monoclinic PuCu2Rb2Se4 (C2/m) | r2SCAN+rVV10 | computed smallest direct band-gap energy Eg,dir 0.21 eV | bandgap calculated with spin–orbit coupling (SOC) 0.22 eV
triclinic C10H6N2O2 (P-1) | HSE06 hybrid DFT | computed smallest direct band-gap energy Eg,dir 2.69 eV | bandgap calculated with spin–orbit coupling (SOC) 2.64 eV
monoclinic Mg2Ag2TeO6 (C2/m) | GW (G₀W₀@r2SCAN) | computed smallest direct band-gap energy Eg,dir 3.40 eV | VBM quasiparticle weight Z 0.77 | quasiparticle weight at the conduction band minimum 0.81 | bandgap calculated with spin–orbit coupling (SOC) 3.18 eV | computed smallest direct gap including spin–orbit coupling (SOC) 3.38 eV
rhombohedral ZrTm3Li3Se8 (R-3m) | HSE06 hybrid DFT (remark: 4f levels left out) | computed smallest direct band-gap energy Eg,dir 2.02 eV